Calculated properties

When the isolated neutral Ge–Cs diatomic system (lowest electronic state found, unrestricted calculation) is calculated with scalar-relativistic LDA (remark: unlike r2SCAN's), the 2M_S at R = 0.5 Å is 3.

When a threefold-coordinated Si atom (O_3≡Si•) near the interface of SiO$_{2}$ on polar 4H-SiC faces (4.6 Å into the amorphous SiO2 from interface 1, the Si face, (0001), of 4H-SiC against SiO2, total charge 0, reaction: Si• + HF → Si-F + H) is calculated with LC-ωPBE (remark: one path at one site in one model; the released atom ends up bonded, not free; an end point may not be fully relaxed; more than one step, with one saddle converged; not checked against measurements), the reverse barrier is 4.32 eV.

When the isolated neutral Cl–Fe diatomic system (in the lowest electronic state located) is calculated with scalar-relativistic r2SCAN, the energy of the highest occupied orbital at an internuclear distance of 1.8 Å is -4.42 eV.

We ran PBEsol on the band of the Hf-Cl stretch of Cl bonded to two Hf (one mode per cell) at the reacting site after the step O-H* + O-HfCl3* → (O)2HfCl2* + HCl (earlier: HfCl4 binds at O-H and loses Cl as HCl) on hydroxylated m-HfO$_{2}$($\bar{1}$11) (2.3 terminal OH and 2.3 μ-OH per nm²) (simulation cell of 1.3 nm²) (remark: not checked against measurements; the product may have lower forms) and found that its I$_{IR}$ per cell (E ⊥ surface) is 7.8 km/mol.

We ran harmonic transition-state theory on optB88-vdW//rev-vdW-DF2 on the reaction BHF2* → BF2* + H* on Ir(111) (remark: the same calculation in rev-vdW-DF2 missed its lab check on barriers; no saddle was found on the path; a reactant or product has no intact minimum) and found that its log₁₀(k_−1/s⁻¹), reverse step, per site with θ = 1 for each reacting adsorbate, T = 300 °C is 4.5.

When a substitutional nitrogen impurity (N_O) in an amorphous oxide of Ga and Zn in the atomic ratio 1:5 is calculated with DD-PBE0 (remark: a learned potential made the glass; not checked against measurements, and a related check on crystals missed), the standard deviation of the (+1/-1) charge transition level over sites is 0.36 eV and the site-to-site spread (1σ) in the (+1/-1) defect level position above E$_{v}$ is 0.37 eV.

We ran rev-vdW-DF2 on HI on Ru(0001) with 7.9 preadsorbed Cl atoms per nm² (A = 1.02 nm²) (remark: an adsorbed state may be short-lived) and found that its net charge of the adsorbed species by Bader analysis is 0.02 e, its work-function difference between the surface with and without the adsorbate is 0.10 eV and its wavenumber of the stiffest harmonic adsorbate mode is 2174 cm⁻¹.

We ran scalar-relativistic Hartree-Fock on an isolated pair of neutral N and Zn atoms (lowest electronic state found, relative to the separate atoms) (remark: not checked against measurements) and found that its E$_{int}$ at R = 0.125 Å is 10068.8 eV, its E$_{int}$ at R = 0.15 Å is 7262.0 eV, its E$_{int}$ at R = 0.2 Å is 4110.4 eV, its E$_{int}$ at R = 0.25 Å is 2552.0 eV, its E$_{int}$ at R = 0.3 Å is 1707.7 eV and its E$_{int}$ at R = 0.35 Å is 1199.8 eV.